Simulation summary

Ir(CH₂CHCH₂)₃* → Ir(CH₂CHCH₂)₂(CH₂CCH₂)* + H* on Ir(111) precovered with 7.4 O/nm² (slab area 1.61 × 10⁻¹⁴ cm² per cell) was studied in optB88-vdW//rev-vdW-DF2 (remark: the same calculation in rev-vdW-DF2 missed its lab check on clean surfaces' barriers; the barrier may be far too high, as the path may not begin at the reactant's lowest pose), where its intrinsic activation energy of the surface step, from the adsorbed reactant equals 0.89 eV. Within r2SCAN molecular dynamics, the recoil ejection of SiF from the surface of Si(110) with an on-top H monolayer (one per top Si) in which F replaces H at an areal density of 0.8 nm⁻² (recoil group: whole SiF, direction: outward normal, Si-Si bonds to surface: 3, depth of group's Si below highest atom: 1.31 Å, cell: 1.25 nm², temperature: 0 K) (remark: this method missed its lab check on differences between elements' cohesive energies; a weaker kick sends it skimming sideways, and might free it in the end; the threshold for a recoil of one of its atoms alone could be quite different) is found to have a min. recoil energy required for ejection of 9.67 eV and an Eth(recoil)/E_removal(frozen atoms) of 1.46.